Formula, Space group, System, Method, Remark, Electron effective mass [electron masses], measured
La₂O₆TiZn, Fm3̄m, -, GGA-PBEsol, -, 0.59, -
cubic Sc2O3, Ia-3, +1.12% shear strain between [001] and [110], r2SCAN meta-GGA, -, 1.15, -
CaCl₂Cs₂H₂, P4/mmm, -, r2SCAN+rVV10, -, 1.19, -
BLiO₂, P2₁/c, pressure: 6 GPa, GGA-PBE, doubtful, 1.79, -
AgSe₂Y, P2₁2₁2₁, -, mBJ, -, 1.14, -
CCdO₃, R3̄c, keeping the MgCO₃ lattice, GGA-PBE, -, 0.69, -
Ge₅STe₄, Cm, "biaxial ε∥ = +1.2%, (001) plane", GGA-PBEsol, -, 0.21, -
CaSO4, F-43m, +1% uniaxial strain along [111], PBEsol+D3(BJ), -, 0.52, -
Al₂HfO₆Pb, P4/mmm, -, r2SCAN meta-GGA, -, 0.56, -
GeO₈SiZr₂, I4̄, -, DFT-LDA, -, 1.45, -
Sc2InAlGaN5, Cm, +1.5% biaxial strain in the (001) plane, GGA-PBE, -, 0.56, -
wurtzite CSn, -, -, optB88-vdW, -, 0.06, -
Al₄GaInN₆, P3m1, -, revPBE+D3(BJ), -, 0.34, -
MoO₆W, Amm2, pressure: 1.5 GPa, GGA-PBE, -, 0.45, -
wurtzite GaP, P63mc, -, r2SCAN+D3(BJ)-ATM, doubtful, 0.19, "GaP (F-43m): electron mass = 0.25 m_e (n-type, cyclotron mass, B along [100], pulsed-field cyclotron resonance)"
Bi₂O₈SbTa, Cm, -, GGA-PBE, -, 1.00, -
Pb3SnTi2O9, Pmm2, +1.2% biaxial strain in the (010) plane, GGA-PBE, -, 0.82, -
theta-Al2O3, C2/m, -0.8% biaxial strain in the (001) plane, GGA-PBEsol, -, 0.38, -
Al₈S₂Se₃Te₃, Pm, -, PBE+D3(BJ), -, 0.60, -
O₄SiSn, P2₁, [001] axis strained uniaxially by +0.75%, GGA-PBE, -, 0.62, -
SSeW, -, "sheet, uniaxial ε = +2% along the shortest lattice translation", GLLB-SC, -, 0.29, -
AlAsGa₂P₂, P3m1, -, GGA-PBEsol, -, 0.10, -
LaLuO₆ScY, R3, -, r2SCAN meta-GGA, -, 0.62, -
Ga₂SSe, P6̄m2, [11̄00] axis strained uniaxially by +2%, PBE+D3(BJ), -, 0.15, -